First-principles data

formula & space group & theory & result \\
\hline
Sc2TiZn6 & P6/mmm & r²SCAN & main component V$_{zz}$ of the EFG tensor at Sc -2.66 ×10²¹ V/m²; EFG asymmetry parameter η at the Sc site 0.00; abs(C$_Q$) for Sc 14.2 MHz; highest Sc NQR frequency 3.04 MHz; main component V$_{zz}$ of the EFG tensor at Ti -4.01 ×10²¹ V/m²; EFG asymmetry parameter η at the Ti site 0.00 \\
C$_{12}$H$_{21}$ClO$_3$Sn$_2$ & P$\bar{1}$ & r2SCAN+rVV10 & ⟨V$_{Bader}$⟩(Sn) 14.5 Å³; ⟨V$_{Bader}$⟩(H) 7.2 Å³; ⟨V$_{Bader}$⟩(C) 10.2 Å³; ⟨V$_{Bader}$⟩(O) 15.5 Å³; ⟨V$_{Bader}$⟩(Cl) 32.9 Å³ \\
C4H4BrKN2O3 & P21/c & r2SCAN + SOC & valence-band spin splitting Δ$_v$ 0.00 meV; valence-band spin-splitting strength α$_v$ 0.00 eV Å; spin splitting of the conduction band 0.00 meV; conduction-band spin-splitting coefficient α 0.00 eV Å \\
ZnTa2(P2O7)3 & P21/c & r²SCAN & ⟨V$_{Bader}$⟩(Zn) 8.4 Å³; ⟨V$_{Bader}$⟩(Ta) 8.9 Å³; ⟨V$_{Bader}$⟩(P) 2.8 Å³; ⟨V$_{Bader}$⟩(O) 16.3 Å³ \\
MgZn4S5 & P3m1 & r²SCAN & m* of holes parallel to the (001) plane 0.94 m_e \\
CrMn$_3$N & Pmn2$_1$ & r²SCAN & elastic modulus c$_{11}$ 205 GPa; elastic modulus c$_{12}$ 32.1 GPa; elastic modulus c$_{13}$ 21.2 GPa; elastic modulus c$_{22}$ 191 GPa; elastic modulus c$_{23}$ 54.9 GPa; elastic modulus c$_{33}$ 203 GPa \\
57R-SiC & R3m & r²SCAN & elastic modulus c$_{11}$ 523 GPa; elastic modulus c$_{12}$ 110 GPa; elastic modulus c$_{13}$ 51.7 GPa; elastic modulus c$_{33}$ 575 GPa; elastic modulus c$_{44}$ 175 GPa; elastic modulus c$_{14}$ 2.8 GPa \\
KCrF6 & R-3 & r2SCAN+U & 3p orbital population per K atom (occupied states) 6.0; band center ε_3p − E$_{VBM}$ of occupied K states -10.00 eV; 3d orbital population per Cr atom (occupied states) 3.6; band center ε_3d − E$_{VBM}$ of occupied Cr states -4.47 eV; 2p orbital population per F atom (occupied states) 5.5; band center ε_2p − E$_{VBM}$ of occupied F states -2.87 eV \\
YIrGa$_2$ & Cmcm & r²SCAN & elastic modulus c$_{11}$ 213 GPa; elastic modulus c$_{12}$ 89.9 GPa; elastic modulus c$_{13}$ 121 GPa; elastic modulus c$_{22}$ 159 GPa; elastic modulus c$_{23}$ 57.5 GPa; elastic modulus c$_{33}$ 124 GPa \\
Sr$_2$SeO$_5$ & I4mm & r²SCAN & ⟨V$_{Bader}$⟩(Sr) 17.3 Å³; ⟨V$_{Bader}$⟩(Se) 7.9 Å³; ⟨V$_{Bader}$⟩(O) 15.0 Å³ \\
Na$_3$ScSb$_2$Se$_6$ & C2/m & r2SCAN+rVV10 & cell volume per atom 24.5 Å³ per atom \\
Pd$_6$Zn$_5$In & Cmmm & r²SCAN & 4d orbital population per Pd atom (occupied states) 9.5; occupied Pd 4d band center relative to the Fermi level -3.39 eV; 3d orbital population per Zn atom (occupied states) 10; occupied Zn 3d band center relative to the Fermi level -7.58 eV; 5s orbital population per In atom (occupied states) 1.3; occupied In 5s band center relative to the Fermi level -6.55 eV \\